Computed values

SrV2 (#212) by GGA-PBE (remark: not the ground state) -> total magnetic moment per atom 0.39 μ_B/atom